Hf(NMe2)4 adsorbed on TiN(111), with a full layer of NH in the places of the next N, molecular adsorption, coverage 0.68 nm⁻² by rev-vdW-DF2 (remark: not checked against measurements; an idealized termination) -> adsorption energy (negative if bound) -0.71 eV
aniline adsorbed on α-quartz SiO2(0001) with 9.7 geminal silanols per nm², molecular adsorption, coverage 0.70 nm⁻² by CCSD(T)-corrected RPA+rSE//r²SCAN+rVV10 (remark: this method missed its lab check) -> adsorption energy (negative if bound) -0.59 eV
BH₂OC(CH₃)(CHC(CH₃)(O)) adsorbed on the Rh(111) surface by r²SCAN+rVV10//rev-vdW-DF2 (remark: the same calculation in rev-vdW-DF2 missed its lab check; some starts fell apart, so it may be short-lived; the slab's lower magnetic state isn't used) -> adsorption energy (negative if bound) -2.45 eV, formation energy (against BH3(g), H2O(g), CH4(g) and H2(g)) 1.81 eV
F(ads) on CoAl(110), Al/Co-terminated by r²SCAN+rVV10//rev-vdW-DF2 (remark: the same calculation in rev-vdW-DF2 missed its lab check; the slab's lower magnetic state isn't used) -> adsorption energy (negative if bound) -4.68 eV, formation energy (against HF(g) and H2(g)) -1.01 eV
Hf(OiPr)4 adsorbed on amorphous HfO2 with 6.7 OH per nm², molecular adsorption, coverage 0.42 nm⁻² by r²SCAN+rVV10 (remark: not checked against measurements; one small patch, and a learned potential made the glass; counts from the monomer, though the vapour can be largely dimers) -> adsorption energy (negative if bound) -3.41 eV
TiF₄/anatase-TiO₂(101), clean surface, molecular adsorption, coverage 0.86 nm⁻² by HSE06-D3//r²SCAN+rVV10 (remark: not checked against measurements) -> adsorption energy (negative if bound) -1.41 eV
SiH₃N(CH₃)₂ on Co/Si-terminated CoSi(100) by optB88-vdW//rev-vdW-DF2 (remark: the same calculation in rev-vdW-DF2 missed its lab check; some starts fell apart, so it may be short-lived) -> adsorption energy (negative if bound) -1.97 eV, formation energy (against CH4(g), NH3(g), SiH4(g) and H2(g)) -0.39 eV
AlMe2Cl adsorbed on Mo(110), with half a layer of O in threefold hollows (2×1), molecular adsorption, coverage 0.89 nm⁻² by vdW-DF2 (remark: not checked against measurements; counts from the monomer, though the vapour can be largely dimers; at best metastable, as a reacted form is lower in r2SCAN+rVV10) -> adsorption energy (negative if bound) -1.55 eV
GaCl₃ on hydroxylated wz-ZnO(0001) with 5.6 nm⁻² bridging OH, molecular adsorption, coverage 0.92 nm⁻² by HSE06-D3//r²SCAN+rVV10 (remark: not checked against measurements; partly dissociated, with a bond stretched by over 18%; the slab has an unscreened polarization field; counts from the monomer, though the vapour can be largely dimers; at best metastable, as a reacted form is lower in r2SCAN+rVV10; a bond of the surface opens) -> adsorption energy (negative if bound) -3.35 eV
Hf(NMe2)4 adsorbed on bare β-Si3N4(0001), molecular adsorption, coverage 0.67 nm⁻² by RPA+rSE@PBEsol//r²SCAN+rVV10 (remark: not checked against measurements; partly dissociated, with a bond stretched by over 18%; the surface is metastable, as it has a lower form) -> adsorption energy (negative if bound) -8.83 eV
hydroxylated rutile SnO₂(110) with 4.7 terminal OH and 4.7 bridging OH per nm², with N₂ adsorbed, molecular adsorption, coverage 0.78 nm⁻² by r²SCAN+rVV10 (remark: not checked against measurements; depends on the slab's thickness) -> adsorption energy (negative if bound) -0.15 eV
Si2H6 adsorbed on bare Si(100), with buckled dimers (p(2×2)), coverage 0.85 per nm², intact by r²SCAN+rVV10 (remark: this method missed its lab check; at best metastable, as a reacted form is lower in r2SCAN+rVV10) -> adsorption energy (negative if bound) -0.63 eV